Calculated properties

bulk ZnO in P63mc, etch reaction ZnO(s) + 2 H(Me2amd)(g) → Zn(Me2amd)2(g) + H2O(g) (Me2amd = N,N'-dimethylacetamidinate) by HSE06-D3(BJ)//r2SCAN+rVV10 (remark: only r2SCAN+rVV10 has a lab check's verdict) => overall energy of reaction per atom etched 1.30 eV
the aqueous reaction H2O2 + Si(OH)(OSiH3)3 → H2O + Si(OOH)(OSiH3)3, undissociated molecules at 1 mol/L in pure water, no explicit solvent by DLPNO-CCSD(T)/CBS//B3LYP-D4 plus ωB97M-V/SMD solvation (remark: checked against only a few measurements) => Gibbs free energy of reaction at 25 °C 23.3 kJ/mol
initially bare Si(100), with buckled dimers (p(2×2)), after adsorbing 3.4 Br per nm², 1.18 nm² cell by r2SCAN+rVV10 => mean net atomic charge (Bader) before modification, surface Si that gains 1 added Br neighbors -0.02 e, final-state mean Bader charge of surface silicon bonded to 1 added Br 0.61 e, average initial length of the Si–Si back bonds left unbroken by the modification, for surface Si atoms that bond to 1 added Br 2.352 Å, mean d(Si–Si) of intact back bonds, post-modification, surface Si with 1 added Br 2.378 Å
monoclinic HfO2(001) between TaC(001) electrodes, Hf atom (bonded to 7 O at 2.06 to 2.37 Å; 5.5 Å into the monoclinic HfO2(001) from the electrode's outer plane) in a stack by r²SCAN (remark: one small model of the interface) => Bader charge on Hf in the ground state 2.71 e
layered hexagonal (held flat) GaN with Sc on 33.3% of the cation sites, stress-free, one quasi-random Ga32Sc16N48 cell by GGA-PBEsol (remark: not checked against measurements) => energy relative to the wurtzite-type (B4) structure 181.5 meV per formula unit
hydrogenated amorphous silicon carbide (SiC:H) with 42% H (modelled as Si40C44H60), reaction Si-Si + H2 → Si-H + H-Si of one molecule with one Si-Si bond, at one 2.28 Å bond picked as typical, with the attacked Si bonded to 2 C and 2 Si, and the leaving Si to 3 C and 1 Si at angles of 103°, 112° and 117° to the bond by r2SCAN on r2SCAN+rVV10 geometries (remark: the same calculation in r2SCAN+rVV10 missed its lab check on reaction energies; the glass is a bond-switching model) => reaction energy relative to the gas-phase molecule and the pristine glass (negative = exothermic) 1.00 eV
gas-phase dissociative ionization e⁻ + GaMe2(OAc) → GaMe(OAc)⁺ + CH3 + 2 e⁻ by PBE0-D3(BJ)//ωB97X-D3(BJ) (remark: not checked against measurements) => reaction threshold energy from thermochemistry at 0 K 9.57 eV
AlN(10-10), with one NH2 on each top Al and one H on each top N, after adsorbing 1.1 HF per nm², 0.93 nm² cell by rev-vdW-DF2//r2SCAN+rVV10 => ΔE_vac vs. the unmodified surface (referenced to the potential deep in the slab) 0.06 eV